amorphous 48.6SiO2·20.3Na2O·14.9B2O3·16.2BaO; r2SCAN with HSE06's shift (remark: a learned potential made the glass); calculated E_Tauc 5.99 eV; refractive index at 633 nm 1.543
amorphous 60SnO2·11.2Al2O3·22.4SiO2·6.5In2O3; r2SCAN with HSE06's shift (remark: a learned potential made the glass); calculated E_Tauc 3.01 eV; refractive index at 633 nm 1.905
amorphous Si0.79Sr0.21O0.519N0.847; r2SCAN+rVV10 (remark: a learned potential made the glass); mass density 3.289 g/cm3; Young modulus 138 GPa; mean cation coordination number 4.63; average bond length 2.028 Å; ΔE_f -1.86 eV/atom
amorphous 85.7In2O3·4.8Al2O3·9.5GeO2; r2SCAN+rVV10 (remark: a learned potential made the glass); mass density 6.644 g/cm3; Young modulus 111 GPa; mean cation coordination number 5.52; average bond length 2.135 Å; ΔE_f -1.85 eV/atom
amorphous (Ga2O3)0.289(ZnO)0.519(In2O3)0.193; DFT-r2SCAN (remark: a learned potential made the glass); low-frequency dielectric constant 13.2
amorphous Ge20Te58S22; r2SCAN+rVV10 (remark: a learned potential made the glass); mass density 4.802 g/cm3; Young modulus 20.0 GPa; mean coordination number (MCN) 2.48; average bond length 2.555 Å; ΔE_f -0.0418 eV/atom
amorphous Ge12Si8Te80; DFT-r2SCAN (remark: a learned potential made the glass); low-frequency dielectric constant 24.0
amorphous Ta52Ba25Zr15Si8 oxide; r2SCAN+rVV10 (remark: a learned potential made the glass); mass density 6.478 g/cm3; Young modulus 71.8 GPa; mean cation coordination number 6.28; average bond length 2.258 Å; ΔE_f -3.23 eV/atom
amorphous Si0.63Mg0.37O0.575N0.703; r2SCAN with HSE06's shift (remark: a learned potential made the glass); calculated E_Tauc 4.67 eV; refractive index at 633 nm 1.829
amorphous Ge17Sb30Te34Se19; DFT-r2SCAN (remark: a learned potential made the glass); low-frequency dielectric constant 36.5
amorphous 46.7Ta2O5·20.6Al2O3·19.6Bi2O3·13.1TiO2; r2SCAN with HSE06's shift (remark: a learned potential made the glass); calculated E_Tauc 4.25 eV; refractive index at 633 nm 2.137
amorphous (HfO2)0.42(ZrO2)0.36(TiO2)0.22; r2SCAN+rVV10 (remark: a learned potential made the glass); mass density 6.954 g/cm3; Young modulus 133 GPa; mean cation coordination number 6.39; average bond length 2.089 Å; ΔE_f -3.61 eV/atom